Task: estimate the hybrid DFT (HSE06) result for OsSbS (Fdd2) (temperature: 300).
Answer: lattice thermal conductivity along the c axis at 300 K (BTE, HSE06) 32.14 W m⁻¹ K⁻¹